{"formula": "HfTaNbC3", "sg": "I4mm, #107", "xc": "PBE", "D(E) averaged from about 0.4 eV below to about 0.4 eV above EF [states/eV per atom]": 0.320}
{"formula": "(010) In4GaSb5 surface", "sg": "Cm, #8", "case": "4.6 Å thin film", "xc": "PBE", "avg. NN distance rNN [Å]": 2.763, "height difference between the highest and lowest nuclei in the film [Å]": 3.176, "minimum distance between any two atoms [Å]": 2.645}